First-principles data

| formula | space group | theory | incompressibility [GPa] |
|---|---|---|---|
| Bi4Te2S | R-3m | LDA | 47 |
| PtMgLiAs | F-43m, No. 216 | MACE-MPA-0 (machine-learned potential) | 91 |
| CoCu3 | P4/nmm | SevenNet-0 (machine-learned potential) | 152 |
| C6H22Br4N2Sn | P-1, No. 2 | rVV10 | 14 |
| Mo4Ti5 | P-3m1, No. 164 | PBEsol | 167 |
| Al2Ca2Te5 | P-3m1, No. 164 | PET-MAD-S 1.6+D3(BJ) (machine-learned potential) | 31 |
| AgSmGe | Cmc21, No. 36 | PET-OMat-S (machine-learned potential) | 74 |
| SnCaTeO6 | P312, No. 149 | MACE-MPA-0 (machine-learned potential) | 96 |
| CuCo3WTa | R3m, No. 160 | MACE-MPA-0 (machine-learned potential) | 231 |
| Ni3Pd2Co3 | P3m1, No. 156 | EAM (force field) | 159 |
| Fe2AsI | R3m, No. 160 | MACE-MPA-0 (machine-learned potential) | 37 |
| Ni2Mg | Fd-3m, No. 227 | EAM (force field) | 127 |
| CdBaO2 | P4/mmm, No. 123 | r²SCAN | 93 |
| PbAl8 | I4/mmm, No. 139 | PET-MAD-S 1.6 (machine-learned potential) | 77 |
| CaLi2AsP | I4mm, No. 107 | PET-MAD-S 1.6 (machine-learned potential) | 49 |
| Ca2AsH | P4/nmm, No. 129 | HSE06 | 50 |